Simulation summary

rev-vdW-DF2//r2SCAN+rVV10 run on rearranged form of fluorinated α-Al2O3(1-102), with terminal F and bridging F, after replacing 1.6 O per nm² by 2 F each, reaction O(surface) + F2(g) → 2 F(surface) + 1/2 O2(g), 1.22 nm² cell (remark: not checked against measurements; a rebuilt layer, which a real surface needn't reach) finished: mean energy of reaction for building up this coverage from zero = -4.71 eV
HSE06 on r2SCAN geometries run on amorphous In-Ga-Zn oxide (In:Ga:Zn = 2:3:1), H atom (of a hydroxyl; nearest O at 0.993 and 1.61 Å; its O has Ga at 1.87 Å (which has 4 O), Ga at 2.26 Å (5 O), In at 2.32 Å (6 O)) at interstitial H (charge +1; as a hydroxyl; nearest metals Zn at 2.3 Å, Zn at 2.4 Å, Ga at 2.4 Å, Ga at 2.5 Å and In at 3.0 Å) (remark: such values missed their lab check, which had only other elements; a learned potential made the glass) finished: electric quadrupole coupling constant C_Q of the ²H nucleus = 0.200 MHz, electric field gradient asymmetry parameter = 0.06
HSE06 on r2SCAN geometries run on amorphous Ga-Zn oxide (Ga:Zn = 1:1), H atom (neighbours Zn at 1.67 Å (which has 4 O), Zn at 1.68 Å (3 O); nearest O at 2.90 and 2.95 Å) at an O vacancy holding one H (charge +1; as H on metal; the missing O was bonded to 1 Ga and 2 Zn; nearest metals Zn at 1.7 Å, Zn at 2.0 Å, Ga at 2.9 Å, Ga at 3.0 Å and Ga at 3.4 Å) (remark: such values missed their lab check, which had only other elements; a learned potential made the glass) finished: electric quadrupole coupling constant C_Q of the ²H nucleus = 0.066 MHz, electric field gradient asymmetry parameter = 0.38
DD-r2SCAN run on sphalerite-type cadmium(II) telluride, Ge replacing Cd, net spin 1 μB at charge +1 and 0 μB at charge 0 (remark: such values missed their lab check) finished: Franck–Condon shift d_FC in charge state +1, from the geometry of charge state 0 = 0.28 eV, S_HR in charge state +1, from the geometry of charge state 0 = 22, effective mode energy in charge state +1, one-dimensional +1/0 configuration coordinate = 12 meV, Franck–Condon shift d_FC in charge state 0, from the geometry of charge state +1 = 0.31 eV, S_HR in charge state 0, from the geometry of charge state +1 = 24, effective mode energy in charge state 0, one-dimensional +1/0 configuration coordinate = 12 meV
r2SCAN+rVV10 run on otherwise H-covered Si(110), band of the Ge-Si stretch of SiH2 bonded to Cl and Ge (one mode per cell) at the reacting site after the step SiH2Cl2(g) → SiH2Cl* + Cl* (at two bonded surface atoms (bare Ge and bare Ge)), 1.3 nm² cell (remark: not checked against measurements; the product may have lower forms; less sure, as it couples to atoms that were held) finished: surface-normal component of the infrared intensity per cell = 0.0 km/mol
rev-vdW-DF2 run on Al(CH3)2Cl adsorbed on Al/Sc-terminated Al3Sc(111) precovered with 2.5 (MeCp) per nm², 2.03 nm² cell (remark: this method missed its lab check on clean surfaces; the surface itself rearranges; the layer rearranges into a higher form than its reference, and a lower one may exist; an adsorbed state may be short-lived; may include a further rebuilding of the surface; the clean surface's cell may differ in width) finished: ΔE_ads relative to the clean surface (positive = weaker adsorption) = 0.51 eV
ωB97M-V/SMD//B3LYP-D4 run on aqueous-phase Si–N bond breaking by HCl in silicon nitride modeled by the Si(NHSiH₃)₂F-NHSiH₃ cluster, 3 further explicit waters, etchant at 1 mol/L, its parts already together, associative path (remark: this method missed its lab check; ωB97M-V's Si-N barriers are far below those from measured etch rates) finished: effective activation Gibbs energy at 25 °C (maximum rise above the lowest preceding minimum, reactants included) = 48.3 kJ/mol, log10 k (Eyring, per bond, k in s⁻¹, 25 °C, 1 M preassociated etchant) = 4.3
HSE06 run on Ga₇AlAs₈ in No. 216, Hf replacing Ga, an ordered alloy, on the 24g site with 4 As neighbours at a mean 2.46 Å, with the pure elements as reservoirs (remark: a hybrid suits this metal reservoir poorly; not checked against measurements) finished: formation energy (E_F = E_g/2) = 0.69 eV, defect charge state q (E_F at midgap) = 1 e, defect formation energy ΔH_D,q (q = +1, E_F = E_V) = -0.06 eV, defect formation energy ΔH_D,q (q = 0, E_F = E_V) = 1.26 eV
HISS run on monoclinic hafnium dioxide in No. 14, interstitial Ni, net spin 1 μB at charge +1 and 0 μB at charge 0 (remark: a lower electronic state was found; such values missed their lab check) finished: Franck–Condon shift d_FC in charge state +1, from the geometry of charge state 0 = 1.84 eV, Franck–Condon shift d_FC in charge state 0, from the geometry of charge state +1 = 2.10 eV
RPBE run on Ti diffusion along the Σ7 (21-30)[0001] symmetric tilt grain boundary in hcp Ru (remark: the same calculation in r2SCAN missed its lab check; may depend on the cell's width) finished: E_m of the Ti interstitial/interstitialcy along [0001] = 1.61 eV, E_m of the Ti interstitial/interstitialcy along [45̄10] = 3.72 eV
transition-state theory on HSE06-D3(BJ)//r2SCAN+rVV10 with a ωB97M-V cluster correction run on α-quartz SiO2(10-10) with 7.6 vicinal silanols per nm², reaction O-H* + Si2Cl6 → O-Si(SiCl3)Cl2* + HCl (first ligand exchange; SiCl3 = trichlorosilyl), 1.31 nm² cell (remark: r2SCAN+rVV10 missed its lab check on barriers) finished: base-10 logarithm of the forward reaction rate constant (s⁻¹) from the adsorbed complex at 300 °C = 6.0, base-10 logarithm of the forward reaction rate constant (s⁻¹) from the adsorbed complex at 400 °C = 6.8
TASK run on single oxygen vacancy near the interface between (100)-oriented orthorhombic HfO₂ and the amorphous SiO₂ beneath it, 0.3 Å into the orthorhombic HfO2 from interface 1, at a site bonded to 2 Hf + 1 Si (remark: one site in one model; the same calculation in HSE06 missed its lab check) finished: ε(+2/0) − E_VBM (orthorhombic HfO₂) = 3.38 eV, ε(0/-1) − E_VBM (orthorhombic HfO₂) = 4.66 eV, ε(-1/-2) − E_VBM (orthorhombic HfO₂) = 4.61 eV
r2SCAN+rVV10 run on initially bare α-MoO3(010), after adsorbing 5.4 HCl per nm², 1.29 nm² cell (remark: a rebuilt layer, which a real surface needn't reach; the slab may be too thin) finished: n_bb,broken per simulation cell = 7
r²SCAN run on Ga dangling bond back-bonded to three N atoms near the interface of SiO₂ on the polar faces of Al₀.₂₅Ga₀.₇₅N, 0.6 Å into the Al0.25Ga0.75N from interface 1, the metal face, (0001), of Al0.25Ga0.75N against SiO2, total charge 0, reaction: among the atoms of Ga-H + H′2, a step that breaks Ga-H and H-H and forms Ga-O and H-H (remark: one path at one site in one model; a more direct path may be much lower; the H2 is bound to the site; not checked against measurements) finished: forward energy barrier = 0.60 eV
r²SCAN run on zinc blende aluminium arsenide, B diffusing interstitially, path: the lowest for long-range travel, charge -1 (remark: a rival form or path lies close; not checked against measurements) finished: migration volume (positive if pressure raises the barrier) = -6.6 Å3, dE_m/dε for in-plane biaxial strain, (001) plane (ε > 0 in tension, min. over orientations) = -29 meV/%, strain derivative of the migration barrier for biaxial strain in the (001) plane (tensile positive), maximum over orientations = 96 meV/%, lowest (signed) strain coefficient of the migration energy among orientations, under uniaxial tension along [110] = -114 meV/%, max. dE_m/dε over orientations (uniaxial stress ∥ [110], tensile ε > 0) = 91 meV/%
PBEsol run on a CuInP2S6-type monolayer of CuYP2Se6, in a form with the mobile ion in the middle plane, moved towards the other metal, on the polar form's lattice (remark: not checked against measurements) finished: relative energy (polar phase taken as zero) = -16.16 meV per 10-atom cell
PBEsol run on Ni in Fm-3m, step along [011] on the (100) surface, unreconstructed, one layer high (remark: not checked against measurements; fitted to a few narrow terraces) finished: inverse-square step repulsion constant A (A/w² contribution to the step energy per length at separation w) = 51 meV Å
HISS + one-dimensional multiphonon theory with HSE06 coupling run on baddeleyite (zirconium oxide), vanadium replacing Zr, net spin 1 μB at charge 0 and 2 μB at charge -1 (remark: the carrier changes its orbital on the way; from an extrapolated curve; such values missed their lab check badly, and real capture can be far faster) finished: electron capture cross-section σ_n at 300 K via direct multiphonon emission, defect charge q = 0 before capture = 2.5e-21 cm²
PBE0-D3(BJ) on r2SCAN+rVV10 geometries run on amorphous SiO_x (x = 1.75) in a supercell of composition Si₄₀O₇₀, reaction Si-O + H2 → Si-H + H-O of one molecule with one Si-O bond, at one 1.63 Å bond picked as typical, with the attacked Si bonded to 3 O and 1 Si, and the leaving O to 2 Si at an angle of 144° to the bond (remark: the same calculation in r2SCAN+rVV10 missed its lab check on reaction energies; the glass is a bond-switching model) finished: E(product) − E(empty glass) − E(free molecule) = 1.52 eV
ωB97M-V//r2SCAN+rVV10 run on SrF2(111), reaction Sr* + 2 F* + TMEDA(g) → Sr vacancy + SrF2(TMEDA)(g) (TMEDA = tetramethylethylenediamine) at a top Sr atom (originally bonded to 7 F), 1.29 nm² cell (remark: not checked against measurements) finished: total reaction energy per atom removed = 5.33 eV
r²SCAN run on chlorine incorporated in place of oxygen in an amorphous oxide of In, Ga and Zn in the atomic ratio 5:1:3 (remark: a learned potential made the glass; not checked against measurements; a lower hop is often missed; one hop doesn't show how mobile it is) finished: standard deviation across sites of the lowest single-hop activation energy of Cl, charge +1 = 0.63 eV
PBEsol run on bare Mo(110), band of the C-H stretch of CH bonded to two C and Mo (one mode per cell) at the reacting site before the step C5H5* + H* → CpH (earlier: CpH dissociates at a bond to H), 1.1 nm² cell (remark: not checked against measurements) finished: surface-normal component of the infrared intensity per cell = 0.0 km/mol
HSE06 (relaxed in HSE06) run on oxygen interstitial (O_i) in amorphous In-Ga oxide with In:Ga = 3:1, at a site where it rests at charge 0 as a peroxide ion, with O bonded to In at 2.11 Å, In at 2.13 Å, and O bonded to In at 2.12 Å, Ga at 2.14 Å, Fermi level at the conduction band minimum, against ½O2 (remark: a learned potential made the glass; not checked against measurements, and a related check on crystals missed; one site in one model; includes a lasting rearrangement of the glass) finished: formation energy of the defect in the -1 charge state = 0.47 eV, formation energy of the defect in the -2 charge state = -0.57 eV
PBEsol run on NH₂/H-terminated AlN(101̄0) (one NH₂ on each surface Al, one H on each surface N), band of the symmetric N-H stretch of hydrogen-bonded NH2 bonded to Al (one mode per cell) at the reacting site before the step N-H* + N-Hf(NH2)3* → (N)2Hf(NH2)2* + NH3 (earlier: HfCl4 binds at N-H and loses Cl as HCl, then NH3 replaces the grafted group's Cl with NH2, releasing HCl (three times)), 0.9 nm² cell (remark: another conformer than in r2SCAN+rVV10) finished: average bond length for the stretching mode = 1.034 Å